Computed values

Task: estimate the PBEsol result for Ag3Pb (space group Pm-3m).
Answer: bulk modulus 87 GPa

Task: estimate the PBEsol result for Ti3W3Al2 (space group R32, no. 155).
Answer: bulk modulus 183 GPa

Task: estimate the MACE-MPA-0+D3(BJ) (machine-learned potential) result for ScInN2 (space group R3m).
Answer: bulk modulus 128 GPa

Task: estimate the PBEsol result for CuAu-ordered InGaSb2 (space group P-4m2).
Answer: bulk modulus 47 GPa

Task: estimate the PET-OMAD-S (machine-learned potential) result for In4AsN3 (space group P-43m, no. 215).
Answer: bulk modulus 101 GPa

Q: What does PBEsol give for Rh (space group Fm-3m) (at 5 GPa)?
A: The bulk modulus is 323 GPa.
Measurements on Rh (fcc, Fm-3m) at ambient pressure find a bulk modulus of 280.1 GPa.

Task: estimate the PBEsol result for Cs2NaBiCl6 (space group Fm-3m).
Answer: bulk modulus 20 GPa

Task: estimate the PBEsol result for IrRhAl2 (space group P4/mmm, no. 123).
Answer: bulk modulus 230 GPa